r2SCAN+rVV10 with HSE06 band edges run on Co(0001) coating on TiO2(110) (brookite structure) finished: φ_Bn = 0.441 eV